Calculations on Co4Be2GeSi (P4/mmm) with DFT (r2SCAN) yield a calculated density of 7.54 g/cm^3, an energy above the lowest-energy combination of other phases of 14 meV atom⁻¹, a cohesive energy E_c of 4.72 eV per atom and an electronic DOS g(E_F) of 0.28 per eV per atom.
With r2SCAN+rVV10, we obtain for the (021) surface of Sr2PtAs2 (Cmc21) (remark: may be polar) a specific surface energy of 1.07 J/m2.
With DFT (r2SCAN), we obtain for Sr3Ti2SiB6O18 (P-1, triclinic) a volume per atom of 10.9 Å^3/atom.
With r2SCAN+rVV10, we obtain for TiScH4 (R-3m, rhombohedral) a volume per atom of 7.9 Å^3/atom.
Calculations on LaNdZr2O7 (Imma) with DFT (r2SCAN) (remark: 4f levels left out) yield a calculated bandgap energy of 4.31 eV.
With DFT (r2SCAN), we obtain for SrCaVMoO6 (P21) (wavelength: 633, thickness: 10) a variation of reflectance R with polarisation at 633 nm of 35 points, a volume-normalized absorption cross-section of a small spherical particle in water, averaged over λ = 400–700 nm of 10.0 μm² per μm³, a volume-normalized absorption cross-section of a small spherical particle in water, averaged over λ = 700–1350 nm of 28.4 μm² per μm³ and an average interband ε_2 from 800 to 2500 nm of 10.8.
Calculations on Al4GaAs5 (R3m, rhombohedral) with DFT (r2SCAN) yield a tensile modulus of 112 GPa.
With hybrid DFT (HSE06), we obtain for Co4Ge3Sb6Se3 (R-3, rhombohedral) a calculated bandgap energy of 0.76 eV.
With r2SCAN+rVV10, we obtain for Ga2HgS2 (R-3m, rhombohedral) a calculated bandgap energy of 0.22 eV.
With DFT (r2SCAN), we obtain for AlSc2O4 (Fd-3m, cubic) a magnetic moment of 0.00 μB per atom.
Calculations on InAuSiTe4 (C2, monoclinic) with AMSET without the carriers' screening of phonons (r2SCAN's bands fitted to HSE06's, with spin-orbit coupling) yield an n-type carrier mobility at 900 K computed with AMSET of 36 cm2/V·s, an AMSET-calculated power factor (PF) at 900 K, maximised over electron concentration of 8.7 μW/(cm K²), a Seebeck coefficient calculated with AMSET at 900 K and an electron concentration of 10¹⁹ cm⁻³ of -322 μV K⁻¹, a peak n-type ZT at 900 K with an assumed lattice thermal conductivity of 0.57, an AMSET electron mobility along the second-best axis at 900 K of 36 cm2/V·s and an intrinsic electron–polar-phonon scattering rate at 900 K of 110.3 per ps.
Calculations on PdTe2 (R-3m) with optB86b-vdW yield an interlayer sliding barrier of 13.26 meV Å⁻² and an interlayer slip barrier (harder-to-shear interface if there are two) of 13.26 meV Å⁻².